Ru(0001) with its terrace covered by 1.0 Br per nm², etch step *Ru + *Br → RuBr(g) (the Ru is an adatom, and takes Br from the terrace), 1.01 nm² cell
functional: rev-vdW-DF2//r2SCAN+rVV10
remark: not checked against measurements; the open-shell product is less sure
overall energy barrier, desorption included (largest energy rise from any state to any later state): 6.04 eV

amorphous SiO2 with 4.1 OH per nm², reaction MoF6 → MoF5* + F* at a full inhibitor layer of butylphosphonic acid (bound by BuPO3H2 + OH* → PC4H10O3* + H2O; 3.4 per nm²), 1.45 nm² cell
functional: optB88-vdW//r2SCAN+rVV10
remark: not checked against measurements; an unconfirmed saddle; one patch of a glass that a learned potential made; the slab has a lower form
energy of the transition state with respect to the separated reactants: 0.83 eV
reaction barrier from the adsorbed state: 1.75 eV

reaction (MeCp)* + O* → cyclo[C(CH2)CHCHCHCH]* + OH* on Ir(111)
functional: RPBE//rev-vdW-DF2
remark: the barrier may be too low, as DFT didn't follow the whole path
transition-state energy relative to the separately adsorbed reactants: 1.13 eV

MoSi2-type Au2Al [I4/mmm, No. 139], r2SCAN structure
functional: HSE06 + Boltzmann transport with a constant mean free path
remark: the same calculation in r2SCAN missed its lab check; the lattice has imaginary phonons at 295 K in one or more functionals
ordinary Hall coefficient R_0 at 295 K in a weak field parallel to a (negative for electron-like carriers): 1.73 ×10⁻¹⁰ m³/C
ordinary weak-field Hall coefficient at 295 K with the field along the c axis (negative for electron-like carriers): 1.80 ×10⁻¹⁰ m³/C
direction-averaged ordinary low-field Hall coefficient R_H at 295 K (negative for electrons): 1.75 ×10⁻¹⁰ m³/C